First-principles data

## TiAlN2 (titanium aluminum nitride) (I41/amd), F bound to the Ti vacancy, F next to 2 Ti and 5 N and 1 Al, one Al atom moved from its own site to a site of Ti
DFT-r2SCAN results
shortest F-Ti distance: 2.05 Å
shortest F-N distance: 2.10 Å
shortest F-Al distance: 2.49 Å
distance of F from the nearest ideal Al site (a vacated one): 0.69 Å